At the r²SCAN level, the (001) surface plane of tetragonal NiCu$_8$ intermetallic (#139) (7.1 Å thick) shows a work function of 4.62 eV.

According to HSE, the (110) surface plane of cubic Ba$_2$IrO$_6$ (barium iridium oxide) (#225) (8.6 Å thick) has a work function of 5.44 eV.

At the r²SCAN level, a film, in (110) orientation, of HfAu$_2$Zn intermetallic (approx. thickness 9 Å, Mn instead of the outermost Hf) shows a work function of 4.45 eV.

At the r²SCAN level, a (10$\bar{1}$0)-oriented rhombohedral Sc$_2$TeSe surface (#166) (11.4 Å thick) shows a work function of 3.73 eV.